Simulation summary

Compound & Symmetry & Method & Remark & ΔE_f [eV per atom] \\
\hline
PbSi5Ge6 & P3m1 & r²SCAN & - & 0.1 \\
PbGeSi14 & P-4m2 & vdW-DF & doubtful: it includes the strain energy of another functional's geometry & 0.1 \\
GeCSi6 & Cm & LAK & doubtful: it includes the strain energy of another functional's geometry & 0.2 \\
ScNbSe3 & R-3 & PBE & - & -1.2 \\